compound & symmetry & case & functional & remark & result \\
\hline
orthorhombic Y$_3$Ni$_2$RhAs$_3$ & #63 & - & r2SCAN & - & ΔH$_f$ -1.19 eV/atom \\
tetragonal CdIn$_2$GeN$_4$ & #121 & - & r2SCAN & - & magnetic moment 0.00 μB per atom \\
RbTl3Cl2F2 & R-3m & (01-18) surface & r2SCAN+rVV10 & - & surface energy γ 0.21 J/m² \\
trigonal In$_5$As$_3$Te$_2$ & #156 & - & r2SCAN+rVV10 & - & incompressibility 38 GPa \\
CaY2Hf3Te3 & I4/mmm & - & r2SCAN & - & calculated energy gap 0.00 eV \\
Os2TiSn & Fm-3m & (211) surface & r2SCAN+rVV10 & - & surface energy γ 2.88 J/m² \\
monoclinic Ag$_2$HgGeS$_4$ & #7 & - & r2SCAN, without spin-orbit coupling, over all directions & - & effective mass of electrons 0.15 m_e \\
trigonal Sc$_2$HgB$_3$(0001) & #164 & - & r2SCAN+rVV10 & - & work function 4.35 eV \\
As4S6 & Fd-3m & As on S's site & the study of a defect (r2SCAN+rVV10, against HSE06's band edges) & - & ΔE$_f$ of the defect at midgap under optimal growth conditions for its formation 1.47 eV \\
monoclinic Ag$_3$As$_2$O$_7$(20$\bar{1}$) & #14 & slab: large & r2SCAN & - & r²SCAN adsorption energy of OH 1.38 eV; r²SCAN adsorption energy of OOH 4.30 eV; r2SCAN adsorption energy difference (OH minus OOH) -2.92 eV \\
tetragonal Cu$_2$SiF$_6$ & #87 & - & r2SCAN+U & - & calculated smallest direct band-gap energy E$_g$,dir 2.67 eV \\
monoclinic CdZn$_3$Ga$_4$Sb$_4$Te$_4$ & #8 & - & r2SCAN+rVV10 & - & donor level depth E$_C$ − E$_D$ (hydrogenic model) 5.3 meV; hydrogenic donor radius 102.8 Å; static dielectric constant for point-charge screening 13.1 \\
tetragonal ReIr$_2$Al$_4$ & #141 & - & revTPSS & - & mass density 11.77 g/cm3; electronic density of states at the Fermi level N(E$_F$) 0.27 per eV per atom \\
orthorhombic YRu$_2$B$_2$ & #70 & - & r2SCAN & - & ΔH$_f$ -0.62 eV/atom \\
rhombohedral Al$_4$SiCN$_4$(10$\bar{1}$4) & #160 & - & r2SCAN & may be polar & surface energy γ 3.15 J/m² \\
orthorhombic Sc$_3$Ti$_2$Ge$_3$ & #63 & - & r2SCAN & - & volume 19.2 A^3/atom \\
AgCuAl2Te4 & I-4 & - & HSE06 & - & calculated energy gap 2.13 eV \\
orthorhombic CrSnF$_7$ & #20 & - & r2SCAN & - & mass density 4.56 g/cm3; E$_{compound}$ − E$_{competing}$ phases 26 meV atom⁻¹; E$_{coh}$ per atom 4.24 eV/atom \\
monoclinic Ta$_2$Au$_6$Al & #12 & - & r2SCAN & - & shear modulus 51 GPa; tensile modulus 140 GPa \\
orthorhombic Hf$_2$CuZnGe$_2$ & #26 & - & r2SCAN & - & volume 16.2 A^3/atom \\
orthorhombic Ac$_3$GeS$_2$(001) & #51 & - & r2SCAN & - & surface energy γ 0.56 J/m² \\
orthorhombic InTiMo$_2$O$_6$ & #38 & - & r2SCAN & - & incompressibility 71 GPa \\
tetragonal MgHgSi$_2$N$_4$ & #82 & - & r2SCAN & - & mass density 6.16 g/cm3; E$_{compound}$ − E$_{competing}$ phases 224 meV atom⁻¹; E$_{coh}$ per atom 4.67 eV/atom \\
orthorhombic Tl$_2$CaSe$_2$ & #72 & - & rev-vdW-DF2 & - & mass density 6.29 g/cm3; E$_{compound}$ − E$_{competing}$ phases 189 meV atom⁻¹ \\
tetragonal LiZn$_8$Al$_{21}$Te$_{40}$ & #81 & - & HSE06 & - & calculated energy gap 2.39 eV \\
CsCdBi & P4/nmm & - & r2SCAN+rVV10 & - & mass density 6.64 g/cm3; E$_{coh}$ per atom 2.00 eV/atom; electronic density of states at the Fermi level N(E$_F$) 0.118 per eV per atom \\
HgZnGe2P4 & I-42m & (211) surface & r2SCAN & - & surface energy γ 0.65 J/m² \\
monoclinic Li$_{12}$Mg$_3$Hf$_2$Zr$_7$N$_{18}$ & #8 & - & HSE06 & - & calculated energy gap 2.87 eV \\
hexagonal LaNi$_2$Ir$_3$(20$\bar{2}$1) & #191 & no spin & PBEsol & - & work function 4.20 eV \\
rhombohedral ZrTa$_2$Be$_2$C$_4$ & #166 & - & r2SCAN & - & volume 10.1 A^3/atom \\
monoclinic LiNbO$_2$F$_2$ & #14 & - & r2SCAN+rVV10 & - & incompressibility 69 GPa \\
NaLi10Ca4NbSi4S20 & I-42m & - & HSE06 & - & calculated band gap including spin-orbit coupling 2.64 eV \\